Calculated properties

Within r²SCAN, As substituting for Ge in B20 CoGe (P213) (1 in 16) (remark: doubtful: it includes the strain energy of another functional's geometry) is found to have a substitutional energy of 0.34 eV.